Calculated properties

Vanadium incorporated on the molybdenum sublattice in WC-type molybdenum monocarbide (1 in 18) was studied in SOGGA (remark: doubtful: it includes the strain energy of another functional's geometry), where its substitution energy E_sub equals 0.13 eV.
Within DFT (r2SCAN), arsenic incorporated on the selenium sublattice (As(Se)) in Cu2CdSnS2Se2 (Fmm2) (1 in 8) is found to have a substitution energy E_sub of 1.11 eV.
Within r²SCAN+SOC, tin incorporated on the antimony sublattice (Sn(Sb)) (site 1 of 2) in ordered GaP0.25As0.5Sb0.25 (P3m1) (1 in 6) (remark: doubtful: it includes the strain energy of another functional's geometry) is found to have a substitution energy E_sub of 0.58 eV.
Within PET-OMat-S (machine-learned potential), palladium incorporated on the gold sublattice (Pd(Au)) (8-fold site) in Ca2Au3Zn4Sn (C222) (1 in 9) is found to have a substitution energy E_sub of -0.36 eV.
Within DFT (r2SCAN), Al substituting for Cd (site 3 of 4) in Cd2SeTe (Cm) (1 in 16) is found to have a substitution energy E_sub of 0.78 eV.
Ni substituting for Al in NiAs-type AlAs (P63/mmc) (1 in 18) was studied in hybrid DFT (HSE06) (remark: doubtful: it includes the strain energy of another functional's geometry), where its substitution energy E_sub equals 0.83 eV.
Thallium incorporated on the gallium sublattice (Tl(Ga)) (5-fold site) in Ba2CuGa3Al4 (C222) (1 in 9) was studied in r²SCAN+SOC (remark: doubtful: it includes the strain energy of another functional's geometry), where its substitution energy E_sub equals 0.44 eV.
Within DFT (r2SCAN), Si substituting for Ge in TiGeO4 (P21212) (1 in 8) is found to have a substitution energy E_sub of -2.76 eV.
Within DFT (LDA), arsenic incorporated on the selenium sublattice (As(Se)) (next to 1 Cd and 3 Zn) in ordered Cd0.6Zn0.4S0.4Se0.6 (Cm) (1 in 9) (remark: doubtful: it includes the strain energy of another functional's geometry) is found to have a substitution energy E_sub of 1.90 eV.
Within vdW-DF3-opt2, gallium incorporated on the gold sublattice (Ga(Au)) (next to 4 Ag and 8 Au) in Au5Ag4 (I4/mmm) (1 in 15) (remark: doubtful: it includes the strain energy of another functional's geometry) is found to have a substitution energy E_sub of -0.09 eV.
Titanium incorporated on the calcium sublattice (Ti(Ca)) in CaCu4In (F-43m) (1 in 4) was studied in DFT (LDA) (remark: doubtful: it includes the strain energy of another functional's geometry), where its substitution energy E_sub equals 0.35 eV.
Within hybrid DFT (HSE06), copper incorporated on the magnesium sublattice (Cu(Mg)) in MgLa2SiO6 (R-3) (1 in 7) (remark: doubtful: it includes the strain energy of another functional's geometry) is found to have a substitution energy E_sub of 5.03 eV.